First-principles data

Q: What does HSE06-D3(BJ)//r2SCAN+rVV10 with a CCSD(T) cluster correction give for the reaction O-MoCl4* + iPrOH → O-MoCl3(OiPr)* + HCl (co-reactant's ligand exchange; following O-H* + MoCl5 → O-MoCl4* + HCl; the grafted Mo is bonded to one O of the surface) on silanol-terminated SiO₂(101) in the α-cristobalite structure, α_OH = 4.9 OH/nm² (single silanols only) (surface cell area 1.63 nm²) (remark: r2SCAN+rVV10 missed its lab check on barriers)?
A: The E_a from the adsorbed state is 0.93 eV, the TS energy vs. separated reactants is -0.27 eV, the reverse activation barrier measured from the adsorbed final state is 0.08 eV and the overall activation energy, largest rise from any state to a later one, with desorption included is 1.15 eV.

Task: estimate the B2GP-PLYP-D3(BJ)//ωB97X-D3(BJ) result for gaseous SnCl2(OtBu) (name: (tert-butoxo)dichlorotin) (remark: not checked against measurements; the ion is at best metastable).
Answer: adiabatic ionization energy (AIE) 7.96 eV

Task: estimate the RPBE ΔSCF on r2SCAN+rVV10 geometries result for a surface Ir atom (bonded to 9 Ir, and to B of the adsorbate; 1.2 Å below the adsorbate-free surface's top heavy atom) beside reacted BH3 (split into B (on Ir and O), 2 × H (on Ir) and OH (with O from the slab, with no bond to the surface)) on Ir(111), with a quarter layer of O in fcc hollows (2×2) (coverage 0.98 per nm²) (remark: its lab check passed, but had no case like this; other products may be lower).
Answer: Fermi-referenced Ir 4f7/2 XPS binding energy calibrated to a single measured peak 60.46 eV and Ir 4f7/2 binding energy shift relative to the substrate peak -0.35 eV

Q: What does HSE06 give for a Si dangling bond (backed by two Si and one O) with added F near the interface of HfO2 on Si(001) (0.6 Å into the Si from interface 2, the lower (001) face of Si against HfO2) (remark: one site in one model)?
A: The net spin moment of the cell at charge 0 is 0.00 μ_B, the nearest-neighbor distance of the F atom, to Si, charge state 0 is 1.609 Å and the partial charge of the fluorine atom from intrinsic atomic orbitals, charge state 0 is -0.53 e.

Task: estimate the HSE06 result for Cu incorporated on the Ga sublattice (Cu_Ga) in monoclinic Ga₂O₃ (charge 0, spin 1, on the Ga site with 6 O at a mean 2.00 Å, about Cs symmetry, nucleus: O with 2 Ga at 1.83 Å and 1 Cu at 1.94 Å, 1.94 Å from the atom with the most spin).
Answer: N_p↑ − N_p↓ in the atom's PAW sphere 0.090 electrons

Task: estimate the RPBE result for Pt/θ-TaN(0001) (single adatom, clean Ta-terminated surface) (remark: the same calculation in r2SCAN+rVV10 missed its lab check on metal adatoms).
Answer: adatom binding energy relative to the free atom (negative = bound) -6.492 eV

Task: estimate the ωB97M-V/SMD//B3LYP-D4 with no outer waters result for the aqueous conversion of [Cu(C2H3N)(H2O)3]⁺ (distorted tetrahedral, singlet, ligand bound by 1 N) to [Cu(C2H3N)(H2O)]⁺ (linear, singlet, ligand bound by 1 N) (balanced by liquid water; ligand, in any protonation state: acetonitrile) (remark: not checked against measurements).
Answer: ΔG°(25 °C) -1.6 kJ/mol

Task: estimate the one-shot HSE06 on r2SCAN+rVV10 orbitals and geometries result for a freestanding (011)-oriented ZrO₂ thin film 6 cation layers thick, cut from the ferroelectric orthorhombic Pca2_1 phase (P ∥ c, 1×2 cell, 1 O²⁻ moved (P− face → P+ face) per 76 Å²) (remark: not checked against measurements; rough, as the bare film leaves this phase).
Answer: reaction energy per pair of charges placed on the surfaces, relative to the clean slab (negative if favourable) 3.026 eV

Task: estimate the PBEsol on r2SCAN+rVV10 geometries result for a freestanding (100)-oriented Hf₀.₅Zr₀.₅O₂ thin film 6 cation layers thick, cut from the ferroelectric orthorhombic Pca2_1 phase (polar axis c, Hf and Zr in alternate planes, 1×2 cell, bare, doped with 2 Y for Hf and 1 O vacancy per 51 Å² cell, dopants in the second cation layer at the face with the lower vacuum level before doping) (remark: the same calculation in r2SCAN+rVV10 missed its lab check; the doped film is only metastable; the doped film is only metastable with the dopants in the middle).
Answer: segregation energy relative to the middle of the film (negative = favorable) -0.066 eV per Y

Task: estimate the LAK on r2SCAN geometries result for a Zn atom (bonded to 4 O at 1.93 to 2.01 Å) in non-crystalline In–Ga–Zn oxide with [In]:[Ga]:[Zn] = 4:2:3 (quenched sample no. 2, free of defects) (remark: such values missed their lab check; a learned potential made the glass).
Answer: zinc-67 quadrupolar coupling C_Q -18.2 MHz

Q: What does r2SCAN+rVV10 give for Ca adatom on free-standing graphene with a divacancy having 4 edge C atoms substituted by O (at the first-order saddle point of the penetration path)?
A: The distance of the atom from the monolayer mid-plane is 1.12 Å, the Ca Bader charge is 1.62 e, the shortest Ca–O interatomic distance is 2.11 Å, the shortest Ca–C interatomic distance is 2.71 Å and the energy cost of deforming the sheet is 2.12 eV.

Task: estimate the HSE06 on r2SCAN geometries result for an O atom (neighbours Ga at 1.83 Å (which has 4 O), Zn at 1.93 Å (4 O), Zn at 2.01 Å (5 O), Ga at 2.28 Å (5 O); 2.53 Å from the defect) at interstitial H (charge 0; as H on metal; nearest metals Zn at 1.8 Å, Zn at 1.8 Å, Ga at 2.9 Å, Ga at 2.9 Å and Zn at 3.2 Å) in amorphous In-Ga-Zn oxide (In:Ga:Zn = 1:3:6) (remark: a learned potential made the glass; the structure isn't a minimum in HSE06; this form is never the stable one in HSE06).
Answer: s contribution to the local spin moment in the PAW sphere 0.004 electrons and n_p↑ − n_p↓ within the atomic PAW sphere 0.074 electrons

Task: estimate the HSE06 on r2SCAN geometries result for an In atom (neighbours O at 2.07, 2.08, 2.16 and 2.27 Å; H at 1.89 Å; nearest metal Ga at 2.95 Å; 1.89 Å from the defect) at interstitial H (charge -1; as H on metal; nearest metals In at 1.9 Å, In at 2.0 Å, Ga at 2.6 Å, In at 2.9 Å and Ga at 3.4 Å) in amorphous In-Ga-O with In:Ga = 1:1 (remark: such values missed their lab check, which had only other elements; a learned potential made the glass; usually not the lowest form at this charge; includes a lasting rearrangement of the glass).
Answer: nuclear quadrupole interaction constant C_Q(¹¹⁵In) 220 MHz and asymmetry parameter η of the electric field gradient tensor 0.88

Task: estimate the HSE06 result for Te-doped tetragonal Hf₀.₅Zr₀.₅O₂ (P42/nmc) with 12.5% of the cation sites substituted (no applied stress, one SQS realization with cell contents Hf₁₄Zr₁₄Te₄O₆₄) (remark: not checked against measurements; the tetragonal cell is distorted, and is tetragonal only on average).
Answer: calculated band gap (counting any defect levels) 4.60 eV

Q: What does vdW-DF2 give for CpH adsorbed on bare Ru(0001) (not dissociated, surface concentration 0.99E14 cm-2)?
A: The length of the shortest adsorbate-to-surface C-Ru bond is 2.31 Å.

Task: estimate the CCSD(T)//ωB97X-D3(BJ) result for the gas-phase ion-pair formation e⁻ + Ni(CO)(CNMe) → Ni(CNMe)⁻ + CO⁺ + e⁻ (CNMe: methyl isocyanide) (remark: not checked against measurements; some of this molecule's thresholds have a large triples correction).
Answer: reaction threshold energy from thermochemistry at 0 K 16.23 eV

Q: What does HSE06 on r2SCAN+rVV10 geometries give for Mg-doped polar orthorhombic Hf₀.₅Zr₀.₅O₂ (Pca2₁) with Mg on 3.12% of cation sites and charge-compensating vacancies on 1.56% of O sites (Zr₁₆Hf₁₅MgO₆₃ SQS supercell, one configuration, matched to the polar phase's (111) plane at +3% biaxial strain, own lowest-energy orientation) (remark: not checked against measurements)?
A: The HOMO offset relative to the polar Pca2_1 film, with levels aligned at the anions is 0.00 eV and the ΔE_CBM vs polar Pca21 film (anion alignment) is 0.00 eV.

Q: What does ωB97M-V without VV10//ωB97X-D3(BJ) give for gaseous TaF4(SMe) (name: tetrafluoro(methanethiolato)tantalum)?
A: The permanent electric dipole moment is 2.30 D.

Q: What does LDA on r2SCAN+rVV10 geometries give for 180° domain wall on (100) in ferroelectric orthorhombic Pca2_1 ZrO₂ with Hf substituted for Zr at the wall (with the tetragonal pattern reversed and the polar layers in register, charge 0, defect at (0, 0, 0) of the non-polar parent's cell, one defect per 51 Å² of wall, wall moving with oxygen crossing the cation plane) (remark: not checked against measurements)?
A: The barrier to the wall stepping through the defect in the more favourable direction is 0.119 eV, the migration barrier for the domain-wall step through the defect, harder direction is 0.136 eV, the ΔE_barrier for the DW to pass the defect, overall, easier direction is 0.147 eV, the highest overall energy barrier for domain-wall motion past the defect in the harder direction is 0.149 eV and the E_b of the pristine domain wall (same wall area) is 0.103 eV.

Q: What does transition-state theory on rev-vdW-DF2//r2SCAN+rVV10 give for the reaction MoOCl4 → MoOCl3* + Cl* on Cu₂O(100) model of the Cu native oxide, with 5.6 bridging OH sites per nm² (surface cell area 1.43 nm², p = 10 Pa) (remark: this method missed its lab check on sticking probabilities; a spin crossing wasn't calculated; an electron probably moves on adsorption; the product can fall back, so it assumes a further step that takes 1 s)?
A: The log10 of the net rate per site in s⁻¹ at 150 °C, for this reaction in the absence of competing ones is -6.1, the log10 of the net rate per site in s⁻¹ at 250 °C, for this reaction in the absence of competing ones is -4.9, the log10 of the net rate per site in s⁻¹ at 350 °C, for this reaction in the absence of competing ones is -4.1 and the log10 of the net rate per site in s⁻¹ at 450 °C, for this reaction in the absence of competing ones is -3.5.

Q: What does PBEsol ΔSCF on r2SCAN+rVV10 geometries give for a surface Co atom (bonded to 7 Si, and to Cl of the adsorbate; 0.5 Å below the adsorbate-free surface's top heavy atom) beside reacted GeCl4 (split into Cl3Ge (on Co and Si) and Cl (on Co and Si)) on clean Si-Co-Si trilayer-terminated CoSi₂(111) (surface coverage 0.91 nm⁻²) (remark: its lab check passed, but had no case like this; its calibration, in a metal, may not carry over; other products may be lower)?
A: The Fermi-referenced Co 2p3/2 XPS binding energy calibrated to a single measured peak is 778.37 eV.

Task: estimate the PBEsol ΔSCF on r2SCAN+rVV10 geometries result for a Hf atom (in C6H18HfN3; bonded to 3 N, and to 3 O of the surface) of the adsorbed product of the step Hf(NMe2)4 → Hf(NMe2)3* + NMe2* on bare r-TiO₂(110) (rutile phase) (surface coverage 0.87 nm⁻²) (remark: not checked against measurements; the product may have lower forms; less sure for a transition metal in a compound).
Answer: ΔBE(Hf 4f7/2) vs. Hf bound to 4 N in Hf(NMe2)4(g) 1.37 eV

Task: estimate the r2SCAN+rVV10 result for an N atom (in N2, which has no bond to the surface; bonded to N; accepting an H bond from O; one of 2 alike) of reacted N2O (split into N2 (with no bond to the surface) and OH (with H from the slab, on Si)) on H/4H-SiC(0001) (1 ML, atop Si) (surface coverage 1.02 nm⁻²) (remark: other products may be lower).
Answer: r(N-N) 1.09 Å, H···A distance as acceptor A in O–H···A 2.22 Å and height above the topmost non-hydrogen atom of the adsorbate-free surface 3.9 Å

Task: estimate the r2SCAN-D4/SMD//B3LYP-D4 result for Ge–Ge bond rupture on OH⁻ attack in aqueous medium (germanium represented by the cluster GeH₂(OH)–GeH₃) (3 additional explicit water molecules, 1 M etchant, associative mechanism) (remark: this method missed its lab check; ωB97M-V's barriers for Ge and SiGe are far above those from measured etch rates).
Answer: ΔG‡ at 25 °C (maximum rise in G from the reactants or any prior minimum) 69.7 kJ/mol and common logarithm of the transition-state theory (TST) rate per bond per second in 1 molar etchant at 25 °C 0.6